crystal & space group & case & method & remark & result \\
\hline
coherently strained Si$_{0.5}$Ge$_{0.5}$ on (001) silicon & - & Si atom (bonded to 1 H at 1.64 Å, 3 Si at 2.33 to 2.34 Å and 1 Ge at 2.56 Å; bonded to the added H; 0.4 Å into the Si0.5Ge0.5 from the interface) at interstitial H (charge -1; 0.5 Å into the Si from the interface) in a stack & PBEsol ΔSCF on HSE06 geometries & atoms' shifts narrowly missed their lab check; one small model of the interface; the frozen core made Si's shifts 12% too large in test molecules & core-level Si 2p binding-energy shift (relative to the mean line inside the Si0.5Ge0.5 without the defect) -0.42 eV; initial-state part of the Si 2p shift (relative to the mean line inside the Si0.5Ge0.5 without the defect) -0.49 eV; final-state (screening) part of the Si 2p shift (relative to the mean line inside the Si0.5Ge0.5 without the defect) 0.07 eV \\
4H-SiC & P63mc & O on C's site next to Sc on Si's site, 4H polytype, charge -1, on the C site with 4 Si at 1.88 to 1.90 Å and the Si site with 4 C at 1.88 to 1.89 Å, atom: Si with 1 O at 1.67 Å and 3 C at 1.84 to 1.89 Å, 1.7 Å from the defect & PBEsol ΔSCF on r2SCAN geometries & such values missed their lab check; the frozen core may make Si's shifts 10 to 20% too large & core-level Si 2p binding-energy shift (relative to the same site in the perfect crystal) 0.42 eV; core-level Si 2p binding-energy shift (relative to the mean over Si's sites in the perfect crystal) 0.40 eV \\
SiO$_{2}$/Si(110) & - & Si atom (bonded to 1 O at 1.61 Å and 3 Si at 2.33 Å; bonded to the added O; 6.4 Å into the Si from the interface) at interstitial O (charge 0; 7.9 Å into the Si from the interface) in a stack & r2SCAN ΔSCF on HSE06 geometries & atoms' shifts narrowly missed their lab check; one small model of the interface; the frozen core made Si's shifts 12% too large in test molecules & core-level Si 2p binding-energy shift (relative to the same atom without the defect) 0.59 eV \\
HfO$_{2}$/SiO$_{2}$/Si$_{0.75}$Ge$_{0.25}$(001) (channel strained to Si) & - & Si atom (bonded to 1 O at 1.66 Å, 2 Ge at 2.35 to 2.36 Å and 1 Si at 2.42 Å; bonded to the added O; 0.7 Å into the Si0.75Ge0.25 from the Si0.75Ge0.25/SiO2 interface at the channel's lower face) at a Si dangling bond (backed by two Ge and one Si) with added OH (charge 0; 0.3 Å into the amorphous SiO2 from the Si0.75Ge0.25/SiO2 interface at the channel's lower face) in a stack & HSE06 ΔSCF & atoms' shifts narrowly missed their lab check; one small model of the interface; the alloy is an ordered stand-in; the frozen core made Si's shifts 12% too large in test molecules & core-level Si 2p binding-energy shift (relative to the same atom without the defect) 0.79 eV \\
SiO$_{2}$/4H-SiC(1$\bar{1}$00) & - & Si atom (bonded to 1 H at 1.74 Å and 4 C at 1.89 to 1.95 Å; bonded to the added H; 4.7 Å into the 4H-SiC from the interface) at interstitial H (charge -1; 5.5 Å into the 4H-SiC from the interface) in a stack & PBEsol ΔSCF on HSE06 geometries & atoms' shifts narrowly missed their lab check; one small model of the interface; the frozen core made Si's shifts 12% too large in test molecules & core-level Si 2p binding-energy shift (relative to the same atom without the defect) -0.60 eV; initial-state part of the Si 2p shift (relative to the same atom without the defect) -0.54 eV; final-state (screening) part of the Si 2p shift (relative to the same atom without the defect) -0.06 eV \\